First-principles data

formula & symmetry & case & method & remark & axial ⁹¹Zr hyperfine coupling b (A∥ = a + 2b) [MHz] \\
\hline
ordered Hf0.5Zr0.5O2 & Pc & S substituting for O (S_O), polar orthorhombic phase, Hf and Zr in alternate (001) planes, charge -1, spin 1/2, on the O site with 1 Hf and 2 Zr at a mean 2.11 Å, about C1 symmetry, nucleus: Zr with 7 O at 2.01 to 2.34 Å, 3.83 Å from the atom with the most spin & HSE06 hybrid DFT & hardly checked against measurements for such a metal; the orbital term is left out, and may be large; the isotropic part lacks core polarization & 0.76 \\